Calculations on a free-standing (001) film of 6 cation layers cut from polar orthorhombic (Pca21) Hf0.5Zr0.5O2 (polar axis c, Hf and Zr in alternate planes, 1×2 cell, with 2 × (OH⁻ added on the positive face and H⁺ added on the negative face), doped with 1 Sr for Hf and 1 O vacancy per 53 Å² cell, dopants in the outermost cation layer at the polarization's positive face) with r2SCAN+rVV10 (remark: not checked against measurements; includes a lasting rearrangement of the host) yield a solution energy (taking up rock-salt SrO and giving off monoclinic HfO2) of -1.259 eV per Sr.